DFT results

1. Al₃YN₄ (Cm), Hf_Y, alloy with an ordered atomic arrangement: DFT-r2SCAN distance from the Hf atom to its nearest neighbour, N (charge +1) 1.98 Å, displacement of the Hf atom from the lattice site (charge +1) 0.01 Å